Within the study of adsorption in HSE06 (starting from r²SCAN+rVV10's structures), a (010) slab of Cd₂MgTe₃ (Cc) is found to have an O adsorption energy (HSE06) of 1.65 eV, a S adsorption energy (HSE06) of 0.51 eV and a HSE06 adsorption energy of O relative to that of S of 1.14 eV.